Computed values

formula  case  method  result
bare (001) surface of the monoclinic polymorph of ZrO2  ordered monolayer of the amine C8H19N (R-NH2 → RNH2*, R = octyl), 3.73 molecules per square nanometre, with 1 in the computational cell  rev-vdW-DF2  number of gauche defects in the tails 0 per cell; average number of bonds anchoring the adsorbate to the surface 1 per molecule; molecule–substrate bond length d(N–Zr) 2.40 Å
bare tetragonal SrTiO3(001), TiO2-ended  ordered monolayer of the amine C18H39N (R-NH2 → RNH2*, R = octadecyl), 3.3 molecules per square nanometre, with 1 in the computational cell  rev-vdW-DF2  number of gauche defects in the tails 0 per cell; average number of bonds anchoring the adsorbate to the surface 1 per molecule; molecule–substrate bond length d(N–Ti) 2.24 Å